Simulation summary

ωB97M-V//PBE0-D3(BJ) gives the gas-phase reaction MoCl4(thf)2 + NH3 → MoCl3(NH2)(thf)2 + HCl (thf: tetrahydrofuran) (remark: not checked against measurements) a ΔH_298K for the reaction of 23.4 kJ mol⁻¹, a Gibbs energy change on reaction at 298 K and 1 bar of 19 kJ mol⁻¹, a Gibbs energy change on reaction at 500 K and 1 bar of 16 kJ mol⁻¹ and a Gibbs energy change on reaction at 700 K and 1 bar of 13 kJ mol⁻¹.

DFT-r2SCAN gives an O atom (bonded to 1 In and 2 Zn at 1.91 to 2.11 Å) in low-density amorphous InGaZnO4 (5.24 g/cm³) (defect-free quenched configuration #3) (remark: such values missed their lab check; a learned potential made the glass) a ¹⁷O NMR quadrupolar coupling parameter C_Q of 1.90 MHz and a η (EFG) of 0.29.